- HfSiO4 (I41/amd), F on O's site next to a vacancy of O, charge -2, spin 1/2, about Cs symmetry, nucleus: Si with 4 O at 1.64 to 1.70 Å, 2.74 Å from the atom with the most spin: HSE06 (remark: the isotropic part lacks core polarization) Si-29 contact hyperfine constant 7.12 MHz, silicon-29 dipolar hyperfine coupling constant (A∥ − A_iso)/2 0.75 MHz
- In-Zn-O in the amorphous phase (In:Zn at. ratio 1:5), O atom (bonded to 4 Zn; 3.73 Å from the defect) at interstitial H (charge -1; as H on metal; nearest metals Zn at 1.6 Å, Zn at 1.6 Å, Zn at 2.6 Å, Zn at 2.7 Å and Zn at 2.9 Å): LAK on r2SCAN geometries (remark: such values missed their lab check; a learned potential made the glass; the structure isn't a minimum in HSE06; usually not the lowest form at this charge; includes a lasting rearrangement of the glass) C_Q(¹⁷O) 2.35 MHz
- AlSb (space group F-43m) doped with Te to 1.1×10²¹ cm⁻³ (6.25% substitution of Sb), ordered doping with neutral centers, lattice parameters constrained to undoped r2SCAN+rVV10 values, excluding spin-orbit coupling: HSE06 on r2SCAN geometries (remark: not checked against measurements) dopant-induced shift of the lowest CBM sublevel -0.113 eV, spectral weight of the lowest sublevel of the split CBM 91 %, doping-induced shift of the second-lowest level of the split conduction band edge 0.144 eV, CB-edge spectral weight in the 2nd-lowest split level 8 %
- Ge (Fd-3m, No. 227), Ag interstitial at the perfect screw (0°) dislocation, Burgers vector 1/2⟨110⟩, line along ⟨110⟩, core structure: glide set, reconstructed with a double period, one defect per 16.1 Å of line: HSE06 on r2SCAN geometries (remark: the same calculation in r2SCAN missed its lab check in Si; the clean core has a lower form, which was corrected for; an electronic state is unsure) defect–dislocation interaction energy at defect charge q = +1, with attraction counted as positive 1.27 eV